TaIr₂Cu [P4/mmm] by r2SCAN -> phonon-limited in-plane resistivity ρ_ab at 300 K 10.33 micro-ohm cm, ρ_ph(300 K) along c 12.85 micro-ohm cm, electron-phonon coupling constant λ 0.141, electron MFP at 300 K 27.53 nm